Calculated properties

tetragonal YPO₄ (110) contacted by antiperovskite Ti₃AlN (100), coincidence cell 2; r2SCAN+rVV10 with HSE06 band edges (remark: this method failed a lab check: a barrier's change between two metals on one substrate); n-type Schottky barrier: 2.60 eV; p-type Schottky barrier: 5.27 eV
cubic LaAlO₃ (110)/rhombohedral BiI₃ (011̄2); r2SCAN+rVV10 with HSE06 band edges; VBO (LaAlO₃ relative to BiI₃): -1.09 eV; CBO (LaAlO₃ relative to BiI₃): 1.78 eV
a-La₀.₆Si₀.₄O₁.₄₆N₀.₁₆ on top of GaN; DFT (r2SCAN) (remark: a learned potential made the glass); mass density of the insulator: 4.96 g/cm3; insulator's high-frequency relative permittivity ε∞: 3.58
tetragonal CdGeAs₂ (110)/hexagonal BeO (101̄0); r2SCAN+rVV10 with HSE06 band edges; VBO (CdGeAs₂ relative to BeO): 3.88 eV; CBO (CdGeAs₂ relative to BeO): -5.26 eV
hexagonal C (0001) grown on orthorhombic PtSi (101); r2SCAN+rVV10; W_sep: 0.464 J m-2; shortest interfacial contact distance: 3.36 Å; Φ(C) − Φ(PtSi): -1.13 eV
orthorhombic Co₂Si (001) grown on rhombohedral CaPtF₆ (112̄0); r2SCAN+rVV10; shortest interfacial contact distance: 1.63 Å; interfacial dipole: -1.17 eV
tetragonal KAgO (110) contacted by orthorhombic W₂C (010); r2SCAN+rVV10 with HSE06 band edges (remark: this method failed a lab check: a barrier's change between two metals on one substrate); n-type Schottky barrier: 1.26 eV; p-type Schottky barrier: 1.69 eV
Pnma YF3(010) on I-42d CuGaSe2(110); r2SCAN+rVV10; W_sep: 0.325 J m-2; shortest interfacial contact distance: 1.89 Å; interfacial dipole: -0.275 eV
Sn (100)–ε-TaN-type TaN (112̄0) interface; r2SCAN+rVV10; W_sep: 1.02 J m-2; Wad (capped at 2γ_metal): 1.02 J m-2; interfacial separation: 2.33 Å
Pnma Ni2Si(001) on Fddd TiGe2(111), fit 2; r2SCAN+rVV10; W_sep: 2.74 J m-2; shortest interfacial contact distance: 2.29 Å; Φ(Ni₂Si) − Φ(TiGe₂): 0.163 eV
cubic MgAu (110) grown on tetragonal Nb₄O₅ (100); r2SCAN+rVV10; W_sep: 2.36 J m-2; shortest interfacial contact distance: 1.97 Å; Φ(MgAu) − Φ(Nb₄O₅): -0.206 eV
cubic GaP (110) grown on rhombohedral GeSb₂Te₄ (0001); r2SCAN+rVV10; W_sep: 0.298 J m-2; shortest interfacial contact distance: 3.38 Å; interfacial dipole: 0.301 eV
BiScO3 in C2/c; DFT (r2SCAN); bulk modulus B: 98 GPa
Im-3m Mo(110) on Cmcm FeAl6(100); r2SCAN+rVV10; W_sep: 3.97 J m-2; shortest interfacial contact distance: 2.58 Å; Φ(Mo) − Φ(FeAl₆): 0.813 eV
HfO₂ (010) (Pbca) grown on rhombohedral NdAlO₃ (011̄2); r2SCAN+rVV10; shortest interfacial contact distance: 1.99 Å
Fm-3m PbSe(100) on Pnma BaCeO3(010); r2SCAN+rVV10; W_sep: 0.848 J m-2; shortest interfacial contact distance: 2.39 Å; interfacial dipole: 1.80 eV